DFT results

InScO$_{3}$ in #161, fixed InAlO$_{3}$ cell
functional: DFT-PBE
mean nearest-neighbour (NN) spacing: 1.975 angstrom
mean distance d$_{avg}$ of the 6 nearest atoms from the Sc site: 2.024 angstrom

IrNi$_{2}$Cu$_{2}$ in #166
functional: DFT-PBEsol
V/N: 11.7 Å^3/atom

PtSb2 in Pa-3, on the lattice of AuSb2
functional: DFT-PBE
near-Fermi-level density of states (DOS, window half-width ≈ 0.4 eV): 0.301 states/eV per atom

ThTi$_{2}$O$_{6}$ in #15
functional: DFT-HSE06
calculated E$_{g}$: 4.91 eV